DFT results

1. monoclinic HfO₂, In_Hf-Ta_Hf complex, charge +1, spin 1/2, about C1 symmetry, nucleus: Ta with 7 O at 1.93 to 2.25 Å, part of the defect, 3.71 Å from the atom with the most spin: HSE (remark: transition-metal guests' couplings missed their lab check; the isotropic part lacks core polarization; in a test radical the isotropic part was over 25% off the all-electron value) dipolar hyperfine coupling constant of ¹⁸¹Ta (T in A∥ = a_iso + 2T) 0.28 MHz